Computed values

| Crystal | Space group | Case | Method | Result |
|---|---|---|---|---|
| ordered MoBr$_{3.5}$Cl$_{0.5}$ | No. 8 | - | PBEsol+DMFT | maximum long-time d-shell magnetic moment in the paramagnetic phase 0.783 μ_B; maximum equal-time d-shell moment 1.871 μ_B; quasiparticle mass enhancement 1.631 |
| Ru$_3$FeGa$_2$ | No. 123 | Ge$_{\mathrm{Ga}}$ defect, 1 in 8 | PBEsol+DMFT | maximum long-time d-shell magnetic moment in the paramagnetic phase 2.520 μ_B; maximum equal-time d-shell moment 2.773 μ_B |